Simulation summary

DFT-PBEsol gives Pt on the Ni site (site 4 of 5) in MoNi14Ge [No. 123] (1 in 28) a DOS within ~0.4 eV of EF of 1.419 states/eV per atom, a cell spin magnetic moment of 7.36 μ_B and a largest local magnetic moment (spin contribution) of 0.608 μ_B. r2SCAN-L predicts that Sn on the In site (site 1 of 4) in CaY2In9 [No. 123] (1 in 18) has a DOS within ~0.4 eV of EF of 0.473 states/eV per atom. DFT (r2SCAN) gives Ga on the Zn site in Y4PtZn2Al [No. 166] (1 in 8) a DOS within ~0.4 eV of EF of 0.508 states/eV per atom. hybrid DFT (HSE06) gives Al substituting for Sn in Zr3SnN [Cmcm] (1 in 6) a DOS within ~0.4 eV of EF of 0.374 states/eV per atom. hybrid DFT (HSE06) predicts that Sr5CaZn6 [No. 65] has a DOS within ~0.4 eV of EF of 0.614 states/eV per atom. DFT (r2SCAN) gives Al on the Co site (next to 6 Co, 2 Ni and 4 Ru) in RuCo2Ni [No. 25] (1 in 16) a DOS within ~0.4 eV of EF of 0.910 states/eV per atom, a spin polarisation of the electronic states near the Fermi level of -22.54 %, a cell spin magnetic moment of 39.04 μ_B and a largest local magnetic moment (spin contribution) of 2.013 μ_B. N12 predicts that Ti4GeSi [No. 124] has a DOS within ~0.4 eV of EF of 0.757 states/eV per atom. r2SCAN+SOC predicts that Lu substituting for Sc (next to 3 Sb, 2 Sc and 3 Te) in Sc10Sb3Te3 [P-62m] (1 in 20) has a DOS within ~0.4 eV of EF of 0.750 states/eV per atom. r2SCAN+SOC gives Hg on the In site in HfPdIn [No. 157] (1 in 9) a DOS within ~0.4 eV of EF of 0.436 states/eV per atom. r2SCAN+SOC predicts that Nb substituting for Ti in Ti2Rh6B [Fm-3m] (1 in 8) has a DOS within ~0.4 eV of EF of 0.523 states/eV per atom. DFT (r2SCAN) predicts that La6AgIn5 [Cmmm] has a DOS within ~0.4 eV of EF of 0.786 states/eV per atom. DFT-PBEsol gives a neutral Cr-on-Ir antisite (site 1 of 2) in CrIr2Rh [No. 119] (32-atom cell) (remark: doubtful) a DOS within ~0.4 eV of EF of 0.975 states/eV per atom, a spin polarisation of the electronic states near the Fermi level of 18.60 %, a cell spin magnetic moment of 8.742 μ_B and a largest local magnetic moment (spin contribution) of 1.505 μ_B. SOGGA11 gives a neutral Y monovacancy in MgY2Pd3Al4 [No. 115] (40-atom cell) a DOS within ~0.4 eV of EF of 0.582 states/eV per atom. HSEsol gives BaSr3Zn2 [No. 99] a DOS within ~0.4 eV of EF of 0.761 states/eV per atom. optB88-vdW predicts that V5S4 [I4/m] has a DOS within ~0.4 eV of EF of 0.669 states/eV per atom. BLYP predicts that a neutral Rh vacancy (next to 12 Rh) in RuRh7 [Fm-3m] (32-atom cell) has a DOS within ~0.4 eV of EF of 1.377 states/eV per atom. DFT-PBEsol gives La3Pd3PtGa4 [Imm2] a DOS within ~0.4 eV of EF of 0.744 states/eV per atom, a G_VRH of 22.02 GPa, a Young's modulus E in the Hill approximation of 61.23 GPa, a largest normal-mode wavenumber at the simulation cell's Brillouin-zone center of 219.9 cm^-1, a mixing enthalpy with respect to Immm La3Pd4Ga4 and Immm La3Pt4Ga4 of 7.798 meV per atom and a Hill-averaged Poisson ratio of 0.390. TM gives a neutral O interstitial in IrRh8 [I4/mmm] (27-atom cell) a DOS within ~0.4 eV of EF of 1.262 states/eV per atom. DFT-PBEsol predicts that Hf3ZrRh2 [No. 99] has a DOS within ~0.4 eV of EF of 0.781 states/eV per atom. MS0 gives Ag on the Pd site in CaPd4Ge2 [No. 136] (1 in 16) a DOS within ~0.4 eV of EF of 0.443 states/eV per atom. hybrid DFT (HSE06) predicts that Hf3Zr4N7 [No. 146] has a DOS within ~0.4 eV of EF of 0.285 states/eV per atom. hybrid DFT (HSE06) gives W on the Ti site in Zr3Ti2Sb3 [No. 193] (1 in 8) a DOS within ~0.4 eV of EF of 0.660 states/eV per atom. DFT-PBEsol predicts that WMo5Ir4Pt2 [No. 25] has a DOS within ~0.4 eV of EF of 0.641 states/eV per atom. MS1 predicts that Al on the Si site in V5RuSi2 [No. 115] (1 in 8) has a DOS within ~0.4 eV of EF of 0.583 states/eV per atom. OFR2 gives Ag on the Sb site in Hf4SbAs2P [No. 187] (1 in 4) a DOS within ~0.4 eV of EF of 0.382 states/eV per atom. hybrid DFT (HSE06) predicts that N on the O site in infinite-layer BaCuO2 (1 in 16) (remark: doubtful) has a DOS within ~0.4 eV of EF of 0.214 states/eV per atom. DFT-PBEsol predicts that Ge substituting for V in B2 VRu [Pm-3m] (12.5% Ge) has a DOS within ~0.4 eV of EF of 1.317 states/eV per atom. hybrid DFT (HSE06) gives Ag3PtAu4Al8 [No. 1] (remark: doubtful) a DOS within ~0.4 eV of EF of 0.184 states/eV per atom. DFT-PBEsol predicts that Hf4TaNb2C7 [No. 8] has a DOS within ~0.4 eV of EF of 0.264 states/eV per atom and a mixing enthalpy with respect to C2/m Hf4Nb3C7 and C2/m Hf4Ta3C7 of -0.765 meV per atom. DFT-PBEsol gives Cd on the Ga site in Sr2RuGa6 [No. 147] (1 in 18) a DOS within ~0.4 eV of EF of 0.456 states/eV per atom. DFT (r2SCAN) predicts that Ti6Al2PN [C2/m] has a DOS within ~0.4 eV of EF of 0.633 states/eV per atom, a G_VRH of 83.05 GPa, a Young's modulus E in the Hill approximation of 206.9 GPa, a mixing enthalpy with respect to Cmcm Ti3AlN and Cmcm Ti3AlP of 20.41 meV per atom, a Hill-averaged Poisson ratio of 0.246 and a speed of sound (longitudinal, polycrystalline) of 7.656 km s⁻¹. HSE03 predicts that Hf2Ge [No. 140] has a DOS within ~0.4 eV of EF of 0.329 states/eV per atom.